Calculated properties

| formula | symmetry | system | functional | remark | surface energy [J/m2] |
|---|---|---|---|---|---|
| Ti5NbN6 | C2/m | (100) surface, 4.5 Å film | DFT (r2SCAN) | doubtful: it includes the strain energy of another functional's geometry | 3.0 |
| WMoC(001) slab | P2$_{1}$/c, No. 14 | 6.1-Å-thick slab | DFT (PBE) | - | 3.1 |
| AuCuSn$_{2}$(11$\bar{2}$0) slab | P$\bar{3}$m1, No. 164 | 6.3-Å-thick slab | DFT (PBEsol) | - | 0.9 |
| M'-yttrium orthotantalate(010) slab | - | 16.6-Å-thick slab | DFT (PBE) | - | 0.6 |
| ReRu3 | P63/mmc | (0001) surface, 8.7 Å film | RPBE | doubtful: it includes the strain energy of another functional's geometry | 2.7 |
| AuZnGa | P-62m | (10-10) surface, 12.5 Å film | SevenNet-0 (machine-learned potential) | - | 0.6 |
| MgPtO2 | R-3m | (11-20) surface, 7.4 Å film | MACE-MPA-0 (machine-learned potential) | - | 0.8 |
| Fe$_{2}$CoPd(110) slab | P4/mmm, No. 123 | 5.8-Å-thick slab | SevenNet-l3i5 (machine-learned potential) | - | 2.7 |
| BaNCSCl(010) slab | P2$_{1}$/m, No. 11 | 4.6-Å-thick slab | PET-OMAD-S (machine-learned potential) | - | 0.2 |
| SrCaSi(001) slab | Pnma, No. 62 | 18.0-Å-thick slab | DFT (PBE) | doubtful: it includes the strain energy of another functional's geometry | 0.8 |
| FeCoB(110) slab | Fmmm, No. 69 | 3.6-Å-thick slab | DFT (r2SCAN) | doubtful: it includes the strain energy of another functional's geometry | 2.6 |
| orthorhombic PdSn(010) slab | - | 7.9-Å-thick slab | PET-OMat-S (machine-learned potential) | - | 0.9 |
| Na$_{2}$CoGaO$_{4}$(010) slab | C2/m, No. 12 | 4.4-Å-thick slab | vdW-DF-cx | doubtful: it includes the strain energy of another functional's geometry | 1.7 |
| PtCoO$_{2}$(11$\bar{2}$0) slab | R$\bar{3}$m, No. 166 | 8.4-Å-thick slab | PBE+U | doubtful: it includes the strain energy of another functional's geometry | 1.7 |
| rubidium germanium trichloride(100) slab | P2$_{1}$/m, No. 11 | 5.5-Å-thick slab | PET-OMAD-S (machine-learned potential) | - | 0.1 |
| FeAs$_{4}$(001) slab | C2/c, No. 15 | 20.7-Å-thick slab | DFT (PBEsol) | doubtful | 0.7 |
| Y$_{3}$C$_{2}$I(11$\bar{2}$0) slab | P$\bar{3}$m1, No. 164 | 3.7-Å-thick slab | DFT (PBE) | - | 0.9 |
| CoNiGeSi(100) slab | P2$_{1}$, No. 4 | 13.7-Å-thick slab | MACE-MPA-0 (machine-learned potential) | - | 1.0 |
| alpha-divanadium pentoxide(010) slab | - | 11.6-Å-thick slab | CHGNet 0.3.0 (machine-learned potential) | - | 0.5 |
| Ti2AgIn | P4mm | (110) surface, 9.3 Å film | DFT-LDA | - | 1.5 |
| KHg2 | Imma | (110) surface, 6.7 Å film | revPBE | - | 0.5 |
| Zn$_{3}$SSe$_{2}$(10$\bar{1}$0) slab | P6$_{3}$mc, No. 186 | 3.4-Å-thick slab | RPBE | - | 0.2 |
| Ge$_{2}$SiC(100) slab | Pmn2$_{1}$, No. 31 | 6.2-Å-thick slab | r²SCAN+SOC | doubtful: it includes the strain energy of another functional's geometry | 1.4 |
| GaPN$_{2}$O(010) slab | Cm, No. 8 | 13.2-Å-thick slab | MACE-MPA-0 (machine-learned potential) | - | 1.6 |